{"formula": "GeSi5C2", "sg": "P3m1", "case": "N(C) (next to 4 Si), 1/8 substitution", "xc": "r²SCAN", "density of states within about 0.4 eV of the Fermi level [states/eV per atom]": 0.178}
{"formula": "W2Mo3S5Se5", "sg": "Cm", "case": "Se(Mo)^0 (next to 1 S and 5 Se), 30 atoms per supercell, pure elements as reference", "xc": "rMS-RPBEl", "remark": "doubtful: it includes the strain energy of another functional's geometry", "formation energy [eV]": 5.69}